| compound | space group | method | remark | formation enthalpy [eV atom⁻¹] | experiment |
|---|---|---|---|---|---|
| RuCoIrNiSi8 | P2/m | vdW-DF-cx | doubtful: it includes the strain energy of another functional's geometry | -0.41 | - |
| Ru3Ag | P4/mmm | DFT-PBEsol | - | 0.36 | - |
| η2-AlCu | C2/m | WC | doubtful: it includes the strain energy of another functional's geometry | -0.23 | formation enthalpy -39.9 kJ/mol, or -0.207 eV/atom (η2) |
| FeCoNi | P2/m | vdW-DF | doubtful: it includes the strain energy of another functional's geometry | -0.02 | - |